DFT results

compound, space group, system, method, hole mass (harmonic mean over directions) [m_e], energy relative to the unstrained cell [meV/atom], "uniaxial stress, positive in tension [GPa]"
BaCaNH, "P6_3mc, #186", -1.2% [0001] uniaxial strain, DFT (r2SCAN), 1.918, 0.726, -0.889